DFT results

Calculations on a (11-20) slab of KZnAs in No. 194 (terminated by a half layer of KZnAs, with KZnAs beneath, from the bulk band edges) with r²SCAN+rVV10 yield a VBM depth below vacuum of 3.73 eV. Calculations on a (100) slab of BaSm2CoO5 in No. 71 (BaSm2CoO5-terminated, with BaSm2CoO5 beneath, from the bulk band edges) with r²SCAN+U (remark: 4f levels left out) yield a VBM depth below vacuum of 3.52 eV. With DFT-HSE06, we obtain for a (210) slab of Ba2HfTe2S2 in No. 139 (Ba2HfTe2S2-terminated, with Ba2HfTe2S2 beneath, from the bulk band edges) a VBM depth below vacuum of 4.96 eV. Calculations on the (01-12) surface of BaZnO2 in P3121 (ending in O over O and Zn, from the bulk band edges) with DFT-r2SCAN yield a VBM depth below vacuum of 5.07 eV. With DFT-HSE06, we obtain for the (001) surface of Ga3AlN4 in Pm (ending in GaN over GaN and AlN, from the bulk band edges) a VBM depth below vacuum of 6.60 eV. With DFT-r2SCAN, we obtain for a (100) slab of Zn3BeSe4 in No. 215 (terminated by a half layer of Zn, with 2 Se beneath, from the bulk band edges) a VBM depth below vacuum of 5.60 eV. Calculations on a (111) slab of monoclinic RuP4 (P-terminated, with 2 P, P and 2 Ru beneath, from the bulk band edges) with DFT-HSE06 yield a VBM depth below vacuum of 5.55 eV. Calculations on a (001) slab of RbEr2Cu3S5 in No. 63 (RbCuS-terminated, with S beneath, from the bulk band edges) with DFT-r2SCAN (remark: 4f levels left out) yield a VBM depth below vacuum of 3.84 eV. With DFT-r2SCAN, we obtain for the (103) surface of YbHCl in P4/nmm (ending in YbCl over H, from the bulk band edges) a VBM depth below vacuum of 2.58 eV. With DFT-HSE06, we obtain for a (001) slab of BaMnB2O5 in No. 14 (Mn-terminated, with O beneath, from the bulk band edges) a VBM depth below vacuum of 5.34 eV. Calculations on the (010) surface of RbSb2(PO4)(SO4)2 in P-1 (ending in half a plane of O over half a plane of O and OS, from the bulk band edges) with DFT-HSE06 yield a VBM depth below vacuum of 8.39 eV. Calculations on the (100) surface of CaP4 in P21/c (ending in half a plane of Ca over P, from the bulk band edges) with DFT-r2SCAN yield a VBM depth below vacuum of 3.29 eV. With DFT-r2SCAN, we obtain for the (100) surface of MgP2O6 in C2/c (ending in 2 O over P and O, from the bulk band edges) a VBM depth below vacuum of 11.27 eV. Calculations on the (100) surface of SrTeO3 in P21/c (ending in O over Te, from the bulk band edges) with DFT-r2SCAN yield a VBM depth below vacuum of 5.66 eV. Calculations on a (111) slab of FeAl3 in No. 136 (terminated by 2 Al, with Fe beneath, from the bulk band edges) with DFT-HSE06 yield a VBM depth below vacuum of 4.47 eV. Calculations on a (101) slab of BaZnPF in No. 129 (P-terminated, with ZnF beneath, from the bulk band edges) with DFT-r2SCAN yield a VBM depth below vacuum of 4.29 eV. With DFT-r2SCAN, we obtain for the (10-1) surface of Y2MgHfO6 in P21/c (ending in 2 O over O, from the bulk band edges) a VBM depth below vacuum of 6.31 eV. Calculations on a (100) slab of In2Se5 in No. 87 (terminated by 2 Se, with In2Se beneath, from the bulk band edges) with DFT-HSE06 yield a VBM depth below vacuum of 6.55 eV. Calculations on the (001) surface of Cu2CdGeSe3S in Cm (ending in half a plane of Cu over 2 Se, from the bulk band edges) with DFT-r2SCAN yield a VBM depth below vacuum of 4.73 eV. Calculations on the (100) surface of Ag3RhF6 in C2/m (ending in F over Ag, from the bulk band edges) with DFT-HSE06 yield a VBM depth below vacuum of 7.40 eV. Calculations on a (130) slab of HfSe3 in No. 63 (Se-terminated, with Se and HfSe beneath, from the bulk band edges) with DFT-HSE06 yield a VBM depth below vacuum of 5.53 eV. With r²SCAN+rVV10, we obtain for the (100) surface of BaTeS3 in Pnma (ending in Te over 3 S, from the bulk band edges) a VBM depth below vacuum of 4.95 eV. Calculations on the (011) surface of CuNi2(PO4)2 in P21/c (ending in Ni over half a plane of O and O, from the bulk band edges) with DFT-HSE06 yield a VBM depth below vacuum of 7.52 eV. Calculations on a (111) slab of Na2CdCl4 in No. 55 (Cl-terminated, with Cl and Na beneath, from the bulk band edges) with DFT-HSE06 yield a VBM depth below vacuum of 7.97 eV.